First-principles data

We ran r2SCAN on Ag2MgSiTe4 in I-4 (temperature: 300) and found that its lattice thermal conductivity along the most conductive direction at 300 K (BTE, r2SCAN) is 0.99 W m-1 K-1, its isotopically pure average lattice thermal conductivity at 300 K (r2SCAN, BTE) is 1.00 W m-1 K-1, its fractional four-phonon contribution to the inverse lifetime of heat-carrying phonons at 300 K from Boltzmann transport theory at the r2SCAN level is 23.0 %, its phonon MFP at 50% of cumulative κ$_L$ at 300 K from the Boltzmann transport equation with r2SCAN is 56.4 nm, its phononic thermal conductivity κ$_{ph}$ parallel to the crystallographic a axis at 300 K from the BTE at the r2SCAN level is 0.99 W m-1 K-1 and its lattice thermal cond. κ$_{latt}$ ∥ b (T = 300 K, r2SCAN, Boltzmann eq.) is 0.99 W m-1 K-1.
We ran r2SCAN+rVV10 on Ca2PBr in R-3m and found that its lattice thermal conductivity along the most conductive direction at 300 K (BTE, r2SCAN) is 3.18 W m-1 K-1.
We ran r2SCAN on CrSc$_3$O$_6$ in R$\bar{3}$ (temperature: 300) (remark: without scattering by spins) and found that its lattice thermal conductivity along the most conductive direction at 300 K (BTE, r2SCAN) is 19.52 W m-1 K-1, its isotopically pure average lattice thermal conductivity at 300 K (r2SCAN, BTE) is 18.83 W m-1 K-1, its phononic thermal conductivity κ$_{ph}$ parallel to the crystallographic a axis at 300 K from the BTE at the r2SCAN level is 19.52 W m-1 K-1, its lattice thermal cond. κ$_{latt}$ ∥ b (T = 300 K, r2SCAN, Boltzmann eq.) is 19.52 W m-1 K-1 and its lattice thermal conductivity along [001] at 300 K obtained by solving the BTE with r2SCAN force constants is 17.35 W m-1 K-1.
We ran r2SCAN+rVV10 on AgSrTeF in P4/nmm and found that its lattice thermal conductivity along the most conductive direction at 300 K (BTE, r2SCAN) is 1.06 W m-1 K-1.
When ZnBeTe2 in P-4m2 is calculated with r2SCAN+rVV10, the lattice thermal conductivity along the most conductive direction at 300 K (BTE, r2SCAN) is 22.65 W m-1 K-1.
We ran r2SCAN+rVV10 on Al$_4$CdSb$_4$S in I$\bar{4}$ (temperature: 300) and found that its lattice thermal conductivity along the most conductive direction at 300 K (BTE, r2SCAN) is 7.01 W m-1 K-1, its isotopically pure average lattice thermal conductivity at 300 K (r2SCAN, BTE) is 6.66 W m-1 K-1, its fractional four-phonon contribution to the inverse lifetime of heat-carrying phonons at 300 K from Boltzmann transport theory at the r2SCAN level is 10.5 %, its phonon MFP at 50% of cumulative κ$_L$ at 300 K from the Boltzmann transport equation with r2SCAN is 360.9 nm, its phononic thermal conductivity κ$_{ph}$ parallel to the crystallographic a axis at 300 K from the BTE at the r2SCAN level is 7.01 W m-1 K-1 and its lattice thermal cond. κ$_{latt}$ ∥ b (T = 300 K, r2SCAN, Boltzmann eq.) is 7.01 W m-1 K-1.
When lanthanum indate (LaInO$_3$) in P6$_3$cm is calculated with r2SCAN, the lattice thermal conductivity along the most conductive direction at 300 K (BTE, r2SCAN) is 13.03 W m-1 K-1.
We ran r2SCAN on hexagonal terbium indate in P6$_3$cm and found that its lattice thermal conductivity along the most conductive direction at 300 K (BTE, r2SCAN) is 14.29 W m-1 K-1 and its κ$_L$(isotopically pure)/κ$_L$(natural) − 1 (r2SCAN, 300 K) is 0.04 %.